Calculated properties

TASK run on O_i point defect near the interface of a-Al2O3 on a-InGaZn4O7, 0.1 Å into the amorphous Al2O3 from interface 1, bonded to 2 O at charge +2, bonded to 2 Al + 3 Zn at charge -2 (remark: one site in one model; shallow levels aren't counted; includes a wider rearrangement of the stack; the defect moves or rebonds away from this site; its depth differs with its charge) finished: stable charge with the Fermi level at the VBM of amorphous InGaZn4O7 = 2 e, stable charge with the Fermi level at the CBM of amorphous InGaZn4O7 = -2 e
LAK on r²SCAN geometries run on amorphous In-Ga oxide (In:Ga = 2:1), In atom (neighbours O at 2.07, 2.11, 2.30, 2.30 and 2.55 Å; H at 1.76 Å; nearest metal In at 3.03 Å; 1.76 Å from the defect) at an O vacancy holding one H (charge -1; as H on metal; the missing O was bonded to 2 In and 1 Ga; nearest metals In at 1.6 Å, Ga at 1.8 Å, In at 2.2 Å, In at 3.5 Å and In at 3.5 Å) (remark: such values missed their lab check, which had only other elements; a learned potential made the glass; it may ionize in a larger cell; metals trap two of the electrons, and in HSE06 such forms are almost never as stable as charge +1) finished: quadrupole coupling C_Q of ¹¹⁵In = -434 MHz, field-gradient asymmetry η = 0.68
DFT (r2SCAN) run on near-interface Si dangling bond backed by three O, SiO2 on Si(001), 3.1 Å into the amorphous SiO2 from interface 1, total charge 0, reaction: Si• + H2O → Si-OH + H (remark: one path at one site in one model; the bonds that change differ from those named; the released atom ends up bonded, not free; not checked against measurements) finished: reverse barrier = 1.57 eV
hybrid DFT (HSE06) run on wurtzite GaN (P63mc), Fe on Ga's site next to interstitial Li, charge +1, spin 5/2, about Cs symmetry, nucleus: Ga with 4 N at 1.94 to 1.95 Å, 3.19 Å from the atom with the most spin, mean of 2 alike, the lower in isotropic coupling's size of 2 such (remark: the isotropic part lacks core polarization) finished: principal ⁶⁹Ga hyperfine value (smallest in size) = 4.65 MHz, principal ⁶⁹Ga hyperfine value (middle in size) = 5.39 MHz, principal ⁶⁹Ga hyperfine value (largest in size) = 8.08 MHz